crystal; system; method; remark; result
a shorted capacitor of wurtzite AlN (0001) between O-ended IrO2(101) electrodes; 8 cation planes thick, rutile IrO2 strained to fit the film, single domain, polarized from bottom to top, with one N moved from the film's outermost layer into the electrode at the bottom interface, one per 50 Å², neutral cell; r²SCAN+rVV10; "not checked against measurements; an electrode reconstructed; the vacancy moved or changed its form; the defect is spread over several sites"; "nearest O-to-vacancy distance (relaxed) 0.12 Å; nearest N-to-vacancy distance (relaxed) 2.57 Å; nearest Ir-to-vacancy distance (relaxed) 1.92 Å; nearest Al-to-vacancy distance (relaxed) 2.00 Å; distance from the moved N to the nearest O (after relaxation) 2.45 Å; distance from the moved N to the nearest Ir (after relaxation) 1.88 Å"
orthorhombic (Pca2_1) Hf0.5Zr0.5O2(001) ferroelectric capacitor with O-terminated IrO2(100) electrodes at zero bias; 8 cation planes thick, ordered alloy, rutile IrO2 strained to fit the film, abrupt single-domain model, polarization counted from cubic fluorite, polarized from bottom to top, with one O vacancy in the outermost layer at the top interface, one per 79 Å², neutral cell; r²SCAN+rVV10; "not checked against measurements; the film became distorted at an interface"; "nearest O-to-vacancy distance (relaxed) 2.48 Å; nearest Ir-to-vacancy distance (relaxed) 1.41 Å; nearest Hf-to-vacancy distance (relaxed) 1.76 Å"